Calculated properties

antipolar orthorhombic (Pbca) HfO2 with Y on 6.25% of the cation sites and compensating vacancies on 1.56% of the O sites, clamped to the polar phase's (111) plane at -3% biaxial strain, in its own lowest orientation, one quasi-random Hf30Y2O63 cell
functional: LDA
remark: not checked against measurements
pseudocubic short-axis length: 4.933 Å
middle pseudocubic lattice parameter: 4.974 Å
longest pseudocubic lattice parameter: 5.118 Å

antipolar orthorhombic (Pbca) ZrO2 with Y on 6.25% of the cation sites and H on 3.12% of the anion sites, stress-free, one quasi-random Zr30Y2O62H2 cell
functional: r2SCAN+rVV10
remark: not checked against measurements
pseudocubic short-axis length: 5.045 Å
middle pseudocubic lattice parameter: 5.104 Å
longest pseudocubic lattice parameter: 5.268 Å

La- and Ta-codoped o-HfO₂ (Pca2₁), La at 6.25% and Ta at 6.25% of the cation sublattice, in-plane cell vectors of the polar phase's (001) plane scaled by 0% biaxial strain, own orientation of lowest energy, one special quasi-random Hf₂₈La₂Ta₂O₆₄ cell
functional: r2SCAN
remark: not checked against measurements
pseudocubic short-axis length: 5.070 Å
middle pseudocubic lattice parameter: 5.096 Å
longest pseudocubic lattice parameter: 5.274 Å

orthorhombic antipolar HfO₂ (space group No. 61, Pbca) containing magnesium on 6.25% and tungsten on 6.25% of its cation sites, no applied stress, one SQS realization with cell contents Hf₂₈Mg₂W₂O₆₄
functional: r2SCAN
remark: not checked against measurements
pseudocubic short-axis length: 4.987 Å
middle pseudocubic lattice parameter: 5.051 Å
longest pseudocubic lattice parameter: 5.210 Å

Er-doped polar orthorhombic Hf₀.₅Zr₀.₅O₂ (Pca2₁) with Er on 6.25% of cation sites and charge-compensating vacancies on 1.56% of O sites, in-plane cell vectors of the polar phase's (001) plane scaled by 0% biaxial strain, own orientation of lowest energy, one special quasi-random Hf₁₅Zr₁₅Er₂O₆₃ cell
functional: LDA
remark: not checked against measurements
pseudocubic short-axis length: 5.011 Å
middle pseudocubic lattice parameter: 5.041 Å
longest pseudocubic lattice parameter: 5.206 Å

orthorhombic antipolar HfO₂ (space group No. 61, Pbca) containing yttrium on 6.25% and tungsten on 3.12% of its cation sites, no applied stress, one SQS realization with cell contents Hf₂₉Y₂WO₆₄
functional: PBEsol
remark: not checked against measurements
pseudocubic short-axis length: 5.006 Å
middle pseudocubic lattice parameter: 5.060 Å
longest pseudocubic lattice parameter: 5.227 Å

Tm:ZrO₂ in the antipolar Pbca phase, 6.25 cation% Tm, with compensating V_O on 1.56% of O sites, no applied stress, one SQS realization with cell contents Zr₃₀Tm₂O₆₃
functional: r2SCAN+rVV10
remark: not checked against measurements
pseudocubic short-axis length: 5.046 Å
middle pseudocubic lattice parameter: 5.109 Å
longest pseudocubic lattice parameter: 5.269 Å

monoclinic (P21/c) HfO2 with Ca on 6.25% of the cation sites and Nb on 12.5% of the cation sites, stress-free, one quasi-random Hf26Nb4Ca2O64 cell
functional: HSE06
remark: not checked against measurements
pseudocubic short-axis length: 5.127 Å
middle pseudocubic lattice parameter: 5.176 Å
longest pseudocubic lattice parameter: 5.296 Å

antipolar orthorhombic (Pbca) ZrO2 with Sn on 6.25% of the cation sites, clamped to the polar phase's (111) plane at -2% biaxial strain, in its own lowest orientation, one quasi-random Zr30Sn2O64 cell
functional: r2SCAN+rVV10
remark: not checked against measurements
pseudocubic short-axis length: 5.000 Å
middle pseudocubic lattice parameter: 5.048 Å
longest pseudocubic lattice parameter: 5.223 Å

monoclinic Hf₀.₂₅Zr₀.₇₅O₂, space group P21/c, doped with strontium (6.25% of cation sites) and containing 3.12% compensating oxygen vacancies, no applied stress, one SQS realization with cell contents Zr₂₃Hf₇Sr₂O₆₂
functional: LDA
remark: not checked against measurements
pseudocubic short-axis length: 5.081 Å
middle pseudocubic lattice parameter: 5.207 Å
longest pseudocubic lattice parameter: 5.245 Å

polar orthorhombic (Pca21) Hf0.5Zr0.5O2 with Sc on 12.5% of the cation sites and compensating vacancies on 3.12% of the O sites, clamped to the polar phase's (111) plane at -2% biaxial strain, in its own lowest orientation, one quasi-random Hf14Zr14Sc4O62 cell
functional: r2SCAN
remark: not checked against measurements; the best-oriented polar phase is strongly distorted
pseudocubic short-axis length: 5.042 Å
middle pseudocubic lattice parameter: 5.071 Å
longest pseudocubic lattice parameter: 5.182 Å

orthorhombic antipolar Hf₀.₅Zr₀.₅O₂ (space group No. 61, Pbca) containing yttrium on 6.25% and tungsten on 3.12% of its cation sites, no applied stress, one SQS realization with cell contents Zr₁₅Hf₁₄Y₂WO₆₄
functional: PBEsol
remark: not checked against measurements
pseudocubic short-axis length: 5.021 Å
middle pseudocubic lattice parameter: 5.073 Å
longest pseudocubic lattice parameter: 5.240 Å